Calculated properties

Task: estimate the HSE06 with spin-orbit coupling where it matters, at 300 K result for CdTc2O8 in P-3m1, trigonal.
Answer: density-of-states mass of the holes in HSE06 12.07 mₑ

Q: What does HSE06 with spin-orbit coupling where it matters, at 300 K give for PbGe2I6 in R-3, rhombohedral (carriers: holes)?
A: The density-of-states mass of the holes in HSE06 is 1.48 mₑ.

Q: What does HSE06 give for rhombohedral GeTe?
A: The density-of-states mass of the holes in HSE06 is 0.83 mₑ, the complexity factor of the holes in HSE06 is 8.4, the hole mass in HSE06, in the lightest direction is 0.18 mₑ, the hole mass in HSE06, in the heaviest direction is 0.25 mₑ, the least vertical distance from the holes' band to the next, near its edge, in HSE06 is 1.54 eV and the assured complexity factor of the holes in HSE06 is 8.4.

Task: estimate the HSE06 with spin-orbit coupling where it matters, at 300 K result for Be2(NH3)B4N4F4 in P3, trigonal.
Answer: density-of-states mass of the holes in HSE06 3.26 mₑ

Task: estimate the HSE06 result for orthorhombic GeS in Pnma, orthorhombic.
Answer: density-of-states mass of the holes in HSE06 1.17 mₑ, complexity factor of the holes in HSE06 1.3, hole mass in HSE06, in the lightest direction 0.58 mₑ, hole mass in HSE06, in the heaviest direction 1.75 mₑ, least vertical distance from the holes' band to the next, near its edge, in HSE06 0.29 eV and assured complexity factor of the holes in HSE06 1.3

Q: What does HSE06 with spin-orbit coupling where it matters, at 300 K give for Hg3V2O6 in P-1, triclinic (carriers: holes)?
A: The density-of-states mass of the holes in HSE06 is 3.07 mₑ.

Task: estimate the HSE06 with spin-orbit coupling where it matters, at 300 K result for Hg2VO3 in C2/m (carriers: holes).
Answer: density-of-states mass of the holes in HSE06 1.54 mₑ

Task: estimate the HSE06 result for chalcopyrite CuAlSe2.
Answer: density-of-states mass of the holes in HSE06 0.71 mₑ, density-of-states mass of the electrons in HSE06 0.16 mₑ, complexity factor of the holes in HSE06 0.9, hole mass in HSE06, in the lightest direction 0.58 mₑ, hole mass in HSE06, in the heaviest direction 0.92 mₑ and least vertical distance from the holes' band to the next, near its edge, in HSE06 0.10 eV